Relaxed structures from a DFT study of interstitial Ta at the Frank partial of vacancy type in Si (Fd-3m)

They can include metastable forms and reference structures, such as a clean host or a free molecule. Learned potentials proposed many of the starting structures, and made any amorphous part.

The defect in the dipole's cell (Si616Ta, net moment 1 μB), relaxed in r2SCAN:
617
Lattice="21.269 -20.057 -2.2998 19.0102 20.057 1.6686 0 0 15.3992" pbc="T T T"
Si 34.012 -6.077 -0.571
Si 34.016 -3.682 -0.594
Si 36.246 -2.798 -0.6
Si 31.841 -7.098 -0.535
Si 22.967 -13.408 -0.356
Si 22.996 -11.062 -0.36
Si 29.7 -10.63 -0.438
Si 25.222 -10.213 -0.386
Si 25.246 -7.87 -0.384
Si 20.744 -7.288 -0.355
Si 27.424 -6.921 -0.416
Si 20.755 -4.976 -0.354
Si 27.456 -4.588 -0.398
Si 22.963 -4.198 -0.359
Si 29.417 -3.247 -0.434
Si 18.634 -1.135 -0.382
Si 18.402 -17.287 -0.331
Si 20.678 -16.535 -0.34
Si 20.71 -14.187 -0.336
Si 16.156 -13.312 -0.301
Si 16.186 -10.945 -0.295
Si 18.471 -10.334 -0.327
Si 18.5 -8.012 -0.337
Si 14.019 -6.863 -0.295
Si 14.042 -4.532 -0.332
Si 16.35 -4.162 -0.347
Si 22.879 -1.903 -0.315
Si 25.024 -1.09 -0.267
Si 11.752 -9.682 -0.198
Si 11.726 -7.299 -0.166
Si 25.008 1.176 -0.159
Si 7.343 -6.031 -0.088
Si 7.38 -3.621 -0.043
Si 9.654 -2.878 -0.048
Si 2.798 -0.381 0.048
Si 0.546 0.388 0.029
Si 7.303 0.435 0.134
Si 9.542 -0.351 0.245
Si 29.227 1.334 0.954
Si 30.82 -0.651 1.059
Si 13.2 -1.365 1.266
Si 33.092 -0.521 1.269
Si 39.676 -0.384 1.315
Si 37.425 0.385 1.299
Si 30.718 -6.428 1.416
Si 30.696 -4.041 1.385
Si 32.897 -2.969 1.355
Si 15.48 -1.139 1.421
Si 30.436 3.336 1.369
Si 32.82 3.656 1.363
Si 32.884 6.093 1.405
Si 26.349 -13.284 1.545
Si 26.375 -10.915 1.535
Si 28.562 -9.936 1.501
Si 28.595 -7.562 1.499
Si 24.111 -7.167 1.549
Si 26.319 -3.941 1.545
Si 19.666 -1.915 1.544
Si 15.451 1.124 1.52
Si 26.254 4.589 1.54
Si 28.528 7.435 1.477
Si 28.503 9.806 1.512
Si 21.833 -17.295 1.583
Si 24.094 -16.502 1.575
Si 17.288 -14.128 1.615
Si 24.117 -14.143 1.567
Si 19.568 -13.431 1.592
Si 19.603 -11.091 1.594
Si 21.857 -10.33 1.57
Si 15.105 -10.074 1.639
Si 21.885 -7.997 1.569
Si 15.109 -7.731 1.624
Si 17.401 -7.231 1.59
Si 17.431 -4.933 1.577
Si 24.119 -4.837 1.568
Si 19.653 -4.221 1.57
Si 12.967 -3.646 1.592
Si 26.22 -1.628 1.645
Si 21.819 -1.146 1.592
Si 21.776 1.154 1.634
Si 17.56 1.945 1.587
Si 23.957 4.2 1.61
Si 19.558 5.006 1.646
Si 26.254 6.93 1.561
Si 21.775 8.047 1.632
Si 21.786 10.366 1.638
Si 24.064 11.002 1.599
Si 24.079 13.36 1.619
Si 12.831 -10.614 1.709
Si 23.932 1.923 1.721
Si 17.361 4.222 1.667
Si 12.769 4.404 1.736
Si 19.54 7.313 1.662
Si 14.98 7.794 1.711
Si 15.009 10.153 1.721
Si 17.234 11.037 1.685
Si 17.26 13.39 1.691
Si 19.514 14.187 1.664
Si 19.54 16.537 1.677
Si 21.814 17.295 1.663
Si 8.4 -6.964 1.822
Si 10.65 -6.349 1.785
Si 10.659 -3.935 1.835
Si 12.792 6.78 1.756
Si 10.552 10.561 1.776
Si 3.957 -3.542 1.911
Si 6.231 -2.794 1.899
Si 3.974 2.794 1.949
Si 10.687 3.13 1.934
Si 6.213 3.647 1.939
Si 6.223 6.037 1.915
Si 8.405 7.028 1.883
Si 6.181 -0.386 2.033
Si 3.94 0.404 1.985
Si 10.566 0.668 2.228
Si 28.027 -0.183 2.273
Si 12.616 -0.122 3.134
Si 29.925 -1.096 3.206
Si 36.321 -0.41 3.233
Si 34.092 0.38 3.226
Si 31.857 -7.126 3.342
Si 34.025 -6.099 3.296
Si 34.035 -3.709 3.287
Si 36.259 -2.807 3.253
Si 33.98 2.806 3.275
Si 36.257 3.562 3.262
Si 29.702 -10.639 3.422
Si 27.455 -6.886 3.441
Si 29.618 -3.444 3.39
Si 16.487 -1.896 3.363
Si 14.232 1.579 3.434
Si 29.57 4.16 3.404
Si 29.586 6.53 3.416
Si 31.853 7.057 3.352
Si 18.402 -17.284 3.518
Si 20.679 -16.532 3.509
Si 20.713 -14.184 3.514
Si 22.971 -13.403 3.495
Si 16.164 -13.318 3.55
Si 23.003 -11.054 3.491
Si 18.467 -10.341 3.524
Si 25.233 -10.2 3.466
Si 18.491 -8.021 3.514
Si 25.264 -7.849 3.469
Si 20.731 -7.301 3.496
Si 20.731 -4.992 3.497
Si 14.041 -4.534 3.517
Si 27.481 -4.533 3.469
Si 16.35 -4.163 3.5
Si 22.933 -4.224 3.492
Si 22.828 -1.937 3.517
Si 18.635 -1.137 3.456
Si 18.588 1.162 3.503
Si 20.736 1.934 3.547
Si 27.305 3.68 3.483
Si 22.872 4.967 3.54
Si 22.88 7.267 3.548
Si 25.164 7.792 3.497
Si 25.159 10.138 3.509
Si 27.427 10.713 3.457
Si 16.184 -10.954 3.556
Si 14.017 -6.866 3.554
Si 24.958 -1.135 3.551
Si 13.973 3.859 3.635
Si 20.659 4.241 3.559
Si 16.161 4.813 3.602
Si 16.15 7.139 3.626
Si 18.373 7.994 3.592
Si 18.387 10.326 3.603
Si 20.638 11.104 3.569
Si 20.663 13.442 3.582
Si 16.112 14.127 3.621
Si 22.938 14.155 3.551
Si 16.129 16.492 3.62
Si 18.387 17.296 3.606
Si 11.749 -9.69 3.653
Si 11.725 -7.304 3.683
Si 24.923 1.132 3.656
Si 11.655 7.469 3.695
Si 11.689 9.855 3.699
Si 13.865 10.866 3.654
Si 13.889 13.243 3.651
Si 7.341 -6.03 3.762
Si 7.378 -3.619 3.807
Si 9.652 -2.877 3.801
Si 27.213 1.36 3.823
Si 9.548 6.301 3.807
Si 2.797 -0.38 3.898
Si 0.547 0.387 3.881
Si 7.352 2.867 3.867
Si 9.539 3.875 3.853
Si 7.301 0.436 3.985
Si 9.541 -0.349 4.096
Si 30.799 0.284 5.003
Si 13.207 -1.364 5.117
Si 33.01 -0.473 5.132
Si 32.91 -2.921 5.211
Si 39.689 -0.385 5.175
Si 37.445 0.387 5.167
Si 30.601 2.91 5.191
Si 32.865 3.656 5.22
Si 30.738 -6.435 5.298
Si 30.775 -4.043 5.302
Si 15.49 -1.138 5.271
Si 32.899 6.084 5.256
Si 21.831 -17.294 5.435
Si 24.093 -16.5 5.426
Si 24.118 -14.139 5.418
Si 19.573 -13.427 5.444
Si 26.35 -13.28 5.397
Si 19.606 -11.088 5.444
Si 26.379 -10.909 5.387
Si 21.861 -10.326 5.42
Si 28.566 -9.927 5.356
Si 21.886 -7.993 5.418
Si 28.604 -7.548 5.359
Si 17.393 -7.238 5.441
Si 24.114 -7.156 5.398
Si 17.42 -4.94 5.428
Si 24.117 -4.827 5.412
Si 19.641 -4.227 5.423
Si 26.308 -3.891 5.396
Si 12.967 -3.645 5.441
Si 19.649 -1.922 5.39
Si 21.798 -1.155 5.436
Si 15.448 1.126 5.357
Si 17.556 1.945 5.417
Si 26.232 4.578 5.409
Si 26.248 6.92 5.412
Si 28.522 7.43 5.352
Si 28.5 9.802 5.373
Si 24.06 11.003 5.438
Si 17.296 -14.126 5.468
Si 15.097 -10.085 5.488
Si 15.101 -7.741 5.474
Si 26.112 -1.588 5.518
Si 21.741 1.146 5.481
Si 17.36 4.222 5.512
Si 23.939 4.182 5.464
Si 19.557 5.005 5.488
Si 19.537 7.313 5.507
Si 21.772 8.046 5.476
Si 21.784 10.366 5.485
Si 17.232 11.037 5.535
Si 17.259 13.39 5.542
Si 24.076 13.362 5.463
Si 19.513 14.187 5.513
Si 19.54 16.537 5.526
Si 21.813 17.296 5.512
Si 12.822 -10.629 5.558
Si 10.65 -6.349 5.633
Si 23.892 1.903 5.559
Si 12.769 4.404 5.586
Si 12.792 6.78 5.608
Si 14.98 7.793 5.562
Si 15.008 10.152 5.573
Si 10.56 10.542 5.646
Si 8.4 -6.961 5.672
Si 10.66 -3.934 5.683
Si 6.228 -2.791 5.748
Si 8.406 7.022 5.739
Si 3.955 -3.54 5.76
Si 27.732 0.119 5.815
Si 3.934 0.404 5.839
Si 3.972 2.793 5.801
Si 10.687 3.131 5.784
Si 6.213 3.645 5.791
Si 6.223 6.033 5.768
Si 6.177 -0.383 5.884
Si 10.572 0.67 6.077
Si 29.721 -0.703 6.846
Si 12.626 -0.118 6.984
Si 34.027 -6.077 7.148
Si 34.04 -3.679 7.142
Si 29.589 -3.186 7.145
Si 36.266 -2.801 7.11
Si 36.313 -0.405 7.088
Si 34.086 0.396 7.067
Si 34.005 2.816 7.134
Si 36.274 3.565 7.122
Si 31.867 -7.121 7.217
Si 16.494 -1.898 7.218
Si 29.609 3.99 7.158
Si 29.607 6.42 7.22
Si 31.851 7.038 7.196
Si 22.975 -13.395 7.346
Si 23.01 -11.044 7.341
Si 29.704 -10.634 7.275
Si 25.24 -10.18 7.315
Si 25.277 -7.821 7.315
Si 20.728 -7.303 7.345
Si 27.469 -6.829 7.284
Si 20.727 -4.997 7.347
Si 27.506 -4.451 7.296
Si 22.928 -4.225 7.341
Si 18.645 -1.14 7.317
Si 18.55 1.158 7.346
Si 14.249 1.58 7.286
Si 27.304 3.7 7.336
Si 25.15 7.811 7.329
Si 25.152 10.152 7.349
Si 27.424 10.717 7.307
Si 18.407 -17.283 7.377
Si 20.683 -16.53 7.364
Si 20.717 -14.18 7.366
Si 16.164 -13.318 7.4
Si 16.183 -10.955 7.406
Si 18.466 -10.341 7.373
Si 18.489 -8.023 7.364
Si 14.015 -6.868 7.403
Si 14.038 -4.535 7.367
Si 16.345 -4.164 7.351
Si 22.774 -1.943 7.38
Si 24.881 -1.125 7.43
Si 20.686 1.934 7.381
Si 20.644 4.241 7.408
Si 22.857 4.964 7.388
Si 22.872 7.266 7.393
Si 18.372 7.993 7.441
Si 20.636 11.104 7.417
Si 20.661 13.443 7.432
Si 22.936 14.157 7.397
Si 11.749 -9.691 7.498
Si 11.723 -7.305 7.532
Si 24.848 1.142 7.524
Si 13.974 3.859 7.484
Si 16.161 4.811 7.45
Si 16.15 7.138 7.477
Si 18.385 10.326 7.453
Si 13.87 10.859 7.513
Si 13.898 13.234 7.517
Si 16.118 14.124 7.477
Si 16.135 16.488 7.478
Si 18.391 17.295 7.459
Si 7.34 -6.02 7.607
Si 9.654 -2.875 7.65
Si 27.126 1.402 7.634
Si 11.659 7.461 7.553
Si 11.696 9.844 7.565
Si 7.378 -3.613 7.654
Si 0.544 0.387 7.744
Si 7.353 2.866 7.719
Si 9.541 3.873 7.706
Si 9.55 6.297 7.662
Si 2.795 -0.381 7.756
Si 7.304 0.435 7.834
Si 9.544 -0.349 7.943
Si 30.696 0.362 8.835
Si 13.209 -1.363 8.965
Si 32.932 -0.431 8.951
Si 39.668 -0.383 9.035
Si 37.414 0.388 9.034
Si 30.706 -6.338 9.115
Si 30.712 -3.895 9.097
Si 32.888 -2.874 9.053
Si 15.491 -1.138 9.121
Si 30.59 2.922 9.058
Si 32.86 3.661 9.07
Si 32.899 6.084 9.106
Si 26.352 -13.272 9.245
Si 26.381 -10.897 9.235
Si 28.565 -9.906 9.199
Si 28.604 -7.517 9.199
Si 24.117 -7.149 9.244
Si 26.316 -3.873 9.236
Si 15.459 1.126 9.217
Si 26.216 4.651 9.22
Si 26.237 6.972 9.241
Si 28.535 7.391 9.16
Si 28.507 9.778 9.202
Si 21.834 -17.292 9.287
Si 24.096 -16.496 9.277
Si 17.292 -14.125 9.319
Si 24.12 -14.135 9.268
Si 19.571 -13.427 9.294
Si 19.607 -11.087 9.293
Si 21.862 -10.322 9.269
Si 15.099 -10.08 9.337
Si 21.889 -7.989 9.266
Si 15.103 -7.736 9.323
Si 17.394 -7.235 9.291
Si 17.421 -4.938 9.278
Si 24.125 -4.819 9.255
Si 19.641 -4.227 9.273
Si 12.969 -3.643 9.291
Si 19.657 -1.921 9.263
Si 21.808 -1.152 9.323
Si 21.661 1.146 9.322
Si 17.57 1.943 9.286
Si 23.929 4.195 9.313
Si 19.549 5.005 9.339
Si 21.769 8.047 9.324
Si 21.782 10.367 9.332
Si 24.056 11.013 9.281
Si 24.075 13.369 9.309
Si 12.824 -10.62 9.406
Si 26.096 -1.573 9.359
Si 23.784 1.921 9.391
Si 17.356 4.219 9.363
Si 12.773 4.401 9.44
Si 19.535 7.312 9.357
Si 14.983 7.791 9.416
Si 15.011 10.151 9.431
Si 17.235 11.036 9.389
Si 17.26 13.39 9.399
Si 19.514 14.187 9.367
Si 19.537 16.537 9.383
Si 21.812 17.294 9.366
Si 8.4 -6.954 9.509
Si 10.652 -6.345 9.481
Si 10.662 -3.931 9.532
Si 12.795 6.776 9.464
Si 10.563 10.544 9.508
Si 3.958 -3.544 9.612
Si 6.231 -2.793 9.599
Si 27.715 0.136 9.572
Si 10.689 3.128 9.635
Si 6.213 3.647 9.641
Si 6.224 6.036 9.619
Si 8.407 7.025 9.59
Si 6.183 -0.385 9.734
Si 3.942 0.405 9.688
Si 3.972 2.795 9.651
Si 10.571 0.668 9.927
Si 29.675 -0.621 10.742
Si 12.623 -0.121 10.833
Si 36.236 -0.397 10.945
Si 33.972 0.395 10.941
Si 31.829 -7.062 11.046
Si 34.003 -6.051 10.997
Si 33.988 -3.648 11.003
Si 29.565 -3.121 11.012
Si 36.231 -2.793 10.965
Si 33.986 2.818 10.988
Si 36.262 3.564 10.973
Si 29.605 4.026 11.015
Si 31.852 7.049 11.042
Si 29.702 -10.626 11.115
Si 27.469 -6.82 11.131
Si 27.511 -4.439 11.137
Si 16.49 -1.893 11.071
Si 14.245 1.576 11.137
Si 27.284 3.837 11.139
Si 29.603 6.446 11.063
Si 27.424 10.727 11.131
Si 18.398 -17.281 11.226
Si 20.677 -16.529 11.214
Si 20.715 -14.179 11.215
Si 22.973 -13.394 11.195
Si 16.163 -13.309 11.249
Si 23.01 -11.042 11.19
Si 18.47 -10.336 11.222
Si 25.24 -10.176 11.163
Si 18.494 -8.017 11.213
Si 25.278 -7.816 11.162
Si 20.734 -7.298 11.195
Si 20.733 -4.99 11.195
Si 14.043 -4.529 11.217
Si 16.352 -4.16 11.204
Si 22.935 -4.224 11.189
Si 18.638 -1.135 11.176
Si 18.575 1.164 11.223
Si 26.918 1.578 11.188
Si 22.849 4.975 11.236
Si 22.871 7.276 11.243
Si 25.143 7.842 11.171
Si 25.149 10.174 11.193
Si 16.187 -10.946 11.255
Si 11.753 -9.677 11.346
Si 14.021 -6.86 11.253
Si 22.842 -1.938 11.257
Si 24.972 -1.126 11.338
Si 24.711 1.136 11.344
Si 20.718 1.939 11.275
Si 13.977 3.854 11.337
Si 20.641 4.245 11.258
Si 16.164 4.808 11.304
Si 16.154 7.134 11.328
Si 18.376 7.991 11.293
Si 18.39 10.324 11.305
Si 20.64 11.102 11.268
Si 20.665 13.441 11.282
Si 16.113 14.13 11.332
Si 22.94 14.152 11.251
Si 16.125 16.495 11.341
Si 18.385 17.296 11.316
Si 11.729 -7.294 11.381
Si 11.66 7.463 11.407
Si 11.697 9.848 11.422
Si 13.867 10.87 11.365
Si 13.889 13.25 11.374
Si 7.343 -6.03 11.458
Si 7.38 -3.62 11.505
Si 9.654 -2.877 11.501
Si 9.552 6.296 11.511
Si 2.801 -0.382 11.601
Si 0.552 0.389 11.586
Si 7.354 2.865 11.568
Si 9.541 3.872 11.555
Si 7.305 0.435 11.684
Si 9.544 -0.351 11.794
Si 13.202 -1.363 12.817
Si 32.775 -0.408 12.844
Si 32.823 -2.855 12.928
Si 39.673 -0.384 12.866
Si 30.451 0.381 12.914
Si 37.422 0.39 12.852
Si 30.569 2.966 12.919
Si 32.846 3.678 12.915
Si 28.563 -9.915 13.042
Si 28.595 -7.532 13.045
Si 30.678 -6.317 12.97
Si 30.639 -3.866 12.997
Si 15.482 -1.139 12.973
Si 27.756 0.42 12.962
Si 26.191 4.715 13.046
Si 32.898 6.1 12.957
Si 28.521 7.467 12.977
Si 28.502 9.828 13.036
Si 21.833 -17.293 13.133
Si 24.095 -16.499 13.124
Si 24.118 -14.139 13.115
Si 19.568 -13.427 13.144
Si 26.35 -13.277 13.092
Si 19.606 -11.086 13.142
Si 26.378 -10.904 13.082
Si 21.861 -10.322 13.118
Si 21.892 -7.987 13.115
Si 17.405 -7.225 13.141
Si 24.121 -7.148 13.095
Si 17.434 -4.928 13.129
Si 24.135 -4.813 13.102
Si 19.655 -4.217 13.125
Si 26.335 -3.887 13.089
Si 12.968 -3.645 13.141
Si 19.668 -1.911 13.109
Si 15.451 1.125 13.07
Si 17.56 1.945 13.141
Si 26.232 7.023 13.084
Si 24.063 11.004 13.144
Si 17.287 -14.125 13.168
Si 15.112 -10.062 13.186
Si 15.114 -7.722 13.173
Si 21.82 -1.139 13.167
Si 21.75 1.164 13.214
Si 17.36 4.221 13.218
Si 23.926 4.209 13.157
Si 19.557 5.006 13.196
Si 19.539 7.312 13.211
Si 21.773 8.049 13.179
Si 21.786 10.368 13.186
Si 17.237 11.035 13.237
Si 17.264 13.388 13.246
Si 24.078 13.362 13.166
Si 19.517 14.185 13.216
Si 19.543 16.535 13.231
Si 21.816 17.293 13.215
Si 12.839 -10.594 13.257
Si 10.652 -6.347 13.333
Si 26.295 -1.559 13.258
Si 23.899 1.934 13.326
Si 12.773 4.397 13.288
Si 12.798 6.77 13.311
Si 14.984 7.789 13.263
Si 15.014 10.149 13.275
Si 10.546 10.583 13.342
Si 8.402 -6.962 13.367
Si 10.66 -3.933 13.383
Si 6.232 -2.795 13.449
Si 8.407 7.03 13.434
Si 3.959 -3.545 13.462
Si 3.942 0.404 13.536
Si 3.975 2.795 13.499
Si 10.688 3.127 13.485
Si 6.215 3.648 13.489
Si 6.224 6.038 13.465
Si 6.183 -0.387 13.583
Si 10.568 0.668 13.778
Si 12.619 -0.121 14.684
Si 34.035 0.39 14.717
Ta 28.935 -0.641 14.786
Si 36.281 -0.401 14.761
Si 33.97 2.813 14.829
Si 36.25 3.565 14.826
Si 29.591 4.246 14.771
Si 16.486 -1.895 14.918
Si 27.304 3.882 14.911
Si 29.592 6.594 14.884
Si 31.864 7.083 14.89
Si 14.24 1.576 14.99
Si 27.279 1.582 15.006
Si 27.427 10.716 14.997
Si 18.573 1.163 15.068
Si 20.716 1.938 15.122
Si 20.654 4.244 15.115
Si 22.865 4.976 15.095
Si 22.877 7.276 15.098
Si 25.158 7.813 15.052
Si 18.376 7.992 15.144
Si 25.156 10.153 15.062
Si 20.641 11.102 15.12
Si 20.666 13.441 15.133
Si 22.941 14.152 15.103
Si 13.976 3.856 15.187
Si 16.163 4.811 15.154
Si 16.153 7.136 15.178
Si 11.657 7.467 15.243
Si 11.692 9.853 15.247
Si 18.39 10.325 15.154
Si 13.866 10.867 15.202
Si 13.888 13.244 15.202
Si 16.112 14.129 15.173
Si 16.126 16.494 15.175
Si 18.385 17.296 15.157
Si 7.354 2.866 15.417
Si 9.54 3.874 15.402
Si 9.549 6.3 15.356
